Simulation summary

LiTi2O4 (lithium titanium oxide) (P-1), (112) surface plane, on: anion
functional: r²SCAN+U
adsorption energy of atomic hydrogen on a surface anion: 0.30 eV

YRhIn5 (P4/mmm), (112) surface
functional: RPBE
remark: on (112), next to In and Y, at a higher saddle than the lowest, with the bond at 1.69 Å
RPBE transition-state energy for O2 dissociation: -2.46 eV

Ba3CoO5 (Pnma)
functional: DFT (r2SCAN)
total magnetic moment per atom: 0.00 μB per atom

Sr2NiWO6 (I4/m), (112) surface
functional: r²SCAN+U+rVV10
surface energy σ: 1.47 J m-2

pyroxene-type BiGaO3, (010) surface plane
functional: DFT (r2SCAN)
surface energy σ: 0.59 J m-2

Ba15CuHf16O48 (barium copper hafnium oxide) (I4mm)
functional: DFT-PBEsol
heat of formation: -3.34 eV per atom

Ag2CdSnS4 (silver cadmium tin sulfide) (Pm)
functional: r²SCAN+rVV10
heat of formation: -0.37 eV per atom
lab value: Ag2CdSnS4 (phase not stated): formation enthalpy -383.3 kJ/mol (298 K)

TiS2 (titanium sulfide) (R3m)
functional: r²SCAN+rVV10
energy of exfoliation: 20.4 meV/Å²
exfoliation energy excluding the vdW contribution: 4.29 meV/Å²